Computed values

| Compound | System | Functional | Remark | Vertical ionization potential [eV] | Vertical EA [eV] |
|---|---|---|---|---|---|
| gaseous Mn(CO)4 | name: tetracarbonylmanganese | B2GP-PLYP-D3(BJ)//ωB97X-D3(BJ) | not checked against measurements; a ground state's spin is unsure; spin-contaminated | 7.89 | 1.22 |